## Cs6MnFeO5 [Cm]
DFT (r2SCAN) results
maximum local spin moment: 4.250 Bohr magnetons